DFT results

compound  space group  case  theory  distance between H and its nearest neighbor Al in the +2 charge state [Å]  hydrogen displacement from the lattice site in the +2 charge state [Å]  distance between H and its nearest neighbor Al in the 0 charge state [Å]  hydrogen displacement from the lattice site in the 0 charge state [Å]  distance between H and its nearest neighbor Al in the -1 charge state [Å]  hydrogen displacement from the lattice site in the -1 charge state [Å]
zinc-blende AlAs  F-43m  H on As's site  DD-RSH-CAM  1.92  0.93  1.68  1.35  1.77  1.26